DFT results

crystal	space group	system	theory	result
rhombohedral LuAuSSe	R-3m	-	r2SCAN meta-GGA	electron effective mass 0.26 m₀
triclinic NaAuCdSiS2Se2	P1	-	r2SCAN meta-GGA	softest optical mode frequency at q = 0 (negative if unstable) 46.09 1/cm; average electronic part of the relative permittivity 5.711; zero-frequency electronic refractive index (directional average) 2.390
HfAgNiAl	P63mc	-	r²SCAN+SOC	V/N 16 Å^3/atom
monoclinic ordered Ga0.25Al0.75N	Cm	-0.5% isotropic strain within the (001) plane	PET-OMAD-S (machine-learned potential)	E_strained − E_unstrained 0.605 meV per atom; half-trace of the in-plane stress tensor (compression negative) -1.831 GPa